Simulation summary

According to evGW0@PBEsol, Zn3P2O8 (P-1) (-2.25% uniaxial strain along [010]) (remark: doubtful: the pseudopotential, basis or grid may have caused an error) has a computed smallest direct gap of 6.459 eV.
At the r²SCAN level, PbSrSe2 (P4/mmm, no. 123) shows a volume of 30.2 Å³ per atom.
At the PET-OMat-S (machine-learned potential) level, Hg3CdSTe3 (Amm2, no. 38) shows a lowest optical phonon at the zone centre (negative if imaginary) of 15.58 cm⁻¹.
According to MACE-MPA-0 (machine-learned potential), Ru2NiAl3 (P4/mmm) (-1.6% uniaxial strain along [001]) has an energy relative to the unstrained cell of 3.272 meV/atom and a uniaxial stress, positive in tension of -5.128 GPa.
According to PBEsol+DMFT, AlFe2 (P-3m1, no. 164) has a computed band gap of 0.00 eV.
At the r²SCAN level, FeBe4Ge (F-43m, no. 216) shows a volume of 8.7 Å³ per atom.
At the rVV10 level, C5H5NTe3 (P-1, no. 2) shows a longest distance from N to its first shell of neighbours of 1.360 Å.
At the SevenNet-l3i5 (machine-learned potential) level, Cd2AgSc (Fm-3m, no. 225) (remark: without LO-TO splitting) shows a top optical phonon of 159 cm⁻¹.
According to r2SCAN+rVV10, Sn4Se3SC4N4F4 (Pm, no. 6) (-1.5% equibiaxial strain in (001)) has a longest distance from F to its first shell of neighbours of 2.533 Å and a strain normal to the (001) plane of 2.491 %.
At the r2SCAN+rVV10 level, GeSi6C3 (R3m, no. 160) shows a density of states within about 0.2 eV of the Fermi level of 0.189 states/eV per atom.
According to r²SCAN, Zn2Pt4Sc3 (C2/m, no. 12) has an energy of formation of -1.07 eV per atom.
At the r²SCAN level, Ca3V2O7 (I4/mmm) (on the lattice of Sr3V2O7) shows a density of states within about 0.4 eV of the Fermi level of 0.347 states/eV per atom, a spin polarisation near the Fermi level of 94.47 % and a largest spin moment on one atom of 1.015 μB.
At the WC level, ordered W0.5Mo0.5 (Cmm2, no. 35) shows a density of states within about 0.2 eV of the Fermi level of 0.569 states/eV per atom.
At the MACE-MPA-0 (machine-learned potential) level, Sr4Pd3Au5Sn2Ge6 (Fmm2) shows an energy of formation of -0.59 eV per atom.
According to PBEsol, MnSrNa2P2O8 (P-3m1, no. 164) (using the Na2BaMnP2O8 cell parameters) has a mean electron mass of 1.10 electron masses.
According to r²SCAN, SrAgCl6 (R-3m) has a volume of 26.5 Å³ per atom.